First-principles data

At the AM05 level, AlN (Fm-3m) (+2.4% shear strain between [110] and [001]) shows a strain energy per atom of 4.685 meV/atom and a shear stress σs of 7.555 GPa.
According to HSE, ZrAgIn (F-43m, No. 216) has an arithmetic mean of the Voigt and Reuss shear moduli of 45.85 GPa, a VRH-averaged elastic modulus E of 119.2 GPa, an elastic modulus C11 of 146.2 GPa, an elastic modulus C12 of 75.45 GPa, an elastic modulus C44 of 54.55 GPa and a νH of 0.299.
At the vdW-DF3-opt2 level, Ir3In (I4/mmm) shows an electronic DOS in a window of about ±0.2 eV centered on the Fermi energy of 0.648 states/eV per atom and a mean magnitude of the group velocity on the Fermi surface of 2.575 10⁵ m/s.
At the HSE level, PdCu3 (Pmm2) shows an electronic DOS in a window of about ±0.2 eV centered on the Fermi energy of 0.239 states/eV per atom and a mean magnitude of the group velocity on the Fermi surface of 9.034 10⁵ m/s.
According to AM05, NiGaP (F-43m, No. 216) has an elastic Debye temperature θD of 323.4 K.
At the r²SCAN+D3(BJ)-ATM level, Hg2Mg3S3Te2 (R3m, No. 160) shows a formation enthalpy of -0.91 eV/atom.
According to DD-r²SCANH+SOC, TeOCl2 (Pca21) has a calculated band gap Eg of 3.91 eV.
According to vdW-DF2, CoNi5 (Cmmm, No. 65) has a mean atomic volume of 11.7 A^3/atom.
At the DFT-LDA level, YNi3Al2 (Cmmm) (remark: doubtful: it includes the strain energy of another functional's geometry) shows a formation enthalpy of -0.60 eV/atom.
According to r²SCAN+D3(BJ), Mg2Al2Se5 (P-3m1, No. 164) has a softest optical mode frequency at q = 0 (negative if unstable) of 37.81 1/cm.
At the GGA-PBEsol level, PbGe7 (I-42m, No. 121) shows a mean atomic volume of 24.8 A^3/atom.
At the r²SCAN level, Pb4GeSn3 (P-43m) shows an a-axis lattice constant of 6.662 Å, a crystal density of 7.064 g cm⁻³ and a mean nearest-neighbor separation of 2.838 Å.